HfZrO4 in Pc, Zr-site Y complexed with Hf-site Ga, polar orthorhombic phase, Hf and Zr in alternate (001) planes, charge -1, spin 1/2, about C1 symmetry, nucleus: Y with 8 O at 2.13 to 3.05 Å, part of the defect, 2.42 Å from the atom with the most spin / PBEsol on HSE06 geometries (remark: this charge is never the stable one; the isotropic part lacks core polarization) / isotropic part of the ⁸⁹Y hyperfine tensor 0.79 MHz / Y-89 axial HFCC b (A∥ = a_iso + 2b) -0.51 MHz
cubic Y2O3 in Ia-3, H at an interstitial site complexed with Y-site Ge, charge -1, spin 1/2, on the Y site with 6 O at a mean 2.28 Å, about C1 symmetry, nucleus: Y with 6 O at 2.13 to 2.37 Å, 3.42 Å from the atom with the most spin / DD-PBE0 on HSE06 geometries (remark: this charge is never the stable one; the isotropic part lacks core polarization) / isotropic part of the ⁸⁹Y hyperfine tensor -4.08 MHz / Y-89 axial HFCC b (A∥ = a_iso + 2b) -1.12 MHz
α-Al2O3 in R-3c, O vacancy complexed with Al-site Y, charge -1, spin 1/2, about C1 symmetry, nucleus: Y with 7 O at 2.12 to 2.99 Å, part of the defect and with the most spin / r2SCAN on HSE06 geometries (remark: hardly checked against measurements for such a metal; the orbital term is left out, and may be large; the isotropic part lacks core polarization) / isotropic part of the ⁸⁹Y hyperfine tensor -11.3 MHz / Y-89 axial HFCC b (A∥ = a_iso + 2b) -8.11 MHz
AlN, Al-site Y complexed with Al-site Be, charge 0, spin 1/2, about C1 symmetry, nucleus: Y with 5 N at 2.13 to 2.87 Å, part of the defect, 2.19 Å from the atom with the most spin / PBEsol on HSE06 geometries (remark: the isotropic part lacks core polarization) / isotropic part of the ⁸⁹Y hyperfine tensor -10.3 MHz / Y-89 axial HFCC b (A∥ = a_iso + 2b) -11.7 MHz
monoclinic HfO2 in P21/c, Hf-site Y complexed with Hf-site Y, charge -1, spin 1/2, about C1 symmetry, nucleus: Y with 7 O at 2.17 to 2.34 Å, part of the defect, 2.33 Å from the atom with the most spin / HSE06 (remark: a lower, rearranged state exists; the isotropic part lacks core polarization) / isotropic part of the ⁸⁹Y hyperfine tensor 4.17 MHz / Y-89 axial HFCC b (A∥ = a_iso + 2b) 0.14 MHz